Simulation summary

Task: estimate the TASK result for an O vacancy with added H near the interface of amorphous Al2O3 on amorphous InGaZnO4 (0.2 Å into the amorphous InGaZnO4 from interface 1) (remark: one site in one model; a metastable level in HSE06; the glass itself may hold the carrier; the passivant doesn't stay bonded at the defect; its depth differs with its charge; the same calculation in HSE06 missed its lab check).
Answer: thermodynamic transition level ε(+2/+1) relative to the valence band maximum of amorphous InGaZnO4 0.22 eV

Task: estimate the RPBE on r2SCAN+rVV10 geometries result for one Ti atom on free-standing pristine monolayer 1H-WSe2, at 6% biaxial tension (remark: not checked against measurements; may not be converged; the highest hop lies on one face, not in the crossing; assumes that the spin changes freely).
Answer: cross-layer diffusion barrier from the global-minimum site 2.83 eV

Task: estimate the rev-vdW-DF2 result for Ti(N(CH3)2)2Cp adsorbed on N/Ti-terminated TiN(100).
Answer: d_min(Ti–N), adsorbate Ti to surface N 2.05 angstrom, minimum Ti(ads)-Ti(surf) bond distance 2.89 angstrom, d_min(N–Ti), adsorbate N to surface Ti 2.20 angstrom, max. Ti-N bond length (adsorbate) 2.16 angstrom, internal C-N bond length of the adsorbate 1.47 angstrom and max. Ti-C bond length (adsorbate) 2.46 angstrom

Task: estimate the DFT-r2SCAN result for an O atom (neighbours Zn at 1.87 Å (which has 4 O), Zn at 1.89 Å (4 O), Zn at 1.89 Å (5 O); 1.98 Å from the defect) at an O vacancy (charge +2; the missing O was bonded to 1 Ga and 3 Zn; nearest metals Zn at 1.8 Å, Zn at 2.3 Å, Zn at 2.3 Å, Ga at 2.3 Å and Ga at 3.2 Å) in amorphous indium gallium zinc oxide with an atomic ratio of In:Ga:Zn = 1:1:4 (remark: not checked against measurements; a learned potential made the glass; includes a lasting rearrangement of the glass; without the cell's charged background, about 0.2 eV higher per unit of positive charge; with the core hole its sign may differ).
Answer: O 1s binding energy shift without final-state effects, relative to the O average in the defect-free film -0.69 eV and initial-state O 1s core-level shift (CLS) from the same atom's binding energy in the pristine structure -0.94 eV